Sr4Al6CrO16 [I-4m2] by r²SCAN + spin-orbit coupling => valence-band spin splitting 0.00 meV, spin splitting Δ_CB 0.00 meV
C14H12Cl3N5Os [C2/c] by r²SCAN + spin-orbit coupling => valence-band spin splitting 0.00 meV, coefficient α of the SOC-induced valence-band spin splitting 0.00 eV Å, spin splitting Δ_CB 0.00 meV, conduction-band spin-splitting coefficient α 0.00 eV Å
monoclinic ZnTi(BO₃)₂ [P2₁/c] by r²SCAN + spin-orbit coupling => valence-band spin splitting 0.00 meV, coefficient α of the SOC-induced valence-band spin splitting 0.00 eV Å, spin splitting Δ_CB 0.00 meV, conduction-band spin-splitting coefficient α 0.00 eV Å
monoclinic AgPdO₂ [P2/m] by r²SCAN + spin-orbit coupling => valence-band spin splitting 0.00 meV, coefficient α of the SOC-induced valence-band spin splitting 0.00 eV Å, spin splitting Δ_CB 0.00 meV, conduction-band spin-splitting coefficient α 0.00 eV Å